Simulation summary

1. Sr2CdAsP [Cmc2_1]: r2SCAN+rVV10 nearest neighbours (Cd–P) 2.62 Å, nearest neighbours (Cd–As) 2.81 Å, nearest neighbours (Sr–P) 2.98 Å
2. LaAg2Sn2 [C2/m]: r²SCAN plasma frequency 3.65 eV, rms Fermi velocity 6.46 ×10⁵ m/s, resistivity times mean free path 25.2 ×10⁻¹⁶ Ω m², lowest plasma frequency 2.89 eV, highest plasma frequency 4.09 eV, resistivity times mean free path along best axis 20.4 ×10⁻¹⁶ Ω m²
3. Sc5ZrAu4 [P4/mmm]: r²SCAN bulk modulus 100 GPa
4. Nb4C2SbAs [P-6m2]: r²SCAN shear modulus 104 GPa, Young's modulus 265 GPa, Poisson ratio 0.27, density 8.12 g/cm³, hydrostatic bulk modulus 195 GPa, universal anisotropy index 0.22